Calculated properties

AMSET, without screening, in r²SCAN with spin-orbit coupling predicts that AgCuCdSiTe4 (space group I-4) (temperature: 600, carriers: electrons, doping: 19) has a S (AMSET, n_e = 10¹⁹ cm⁻³, T = 600 K) of -193 μV/K. AMSET without the carriers' screening of phonons (r²SCAN's bands fitted to HSE06's, with spin-orbit coupling) gives stannite Cu2CdSiTe4 (space group I-42m) a S (AMSET, n_e = 10¹⁹ cm⁻³, T = 600 K) of -289 μV/K and an intrinsic electron–polar-phonon scattering rate at 600 K of 31.2 per ps.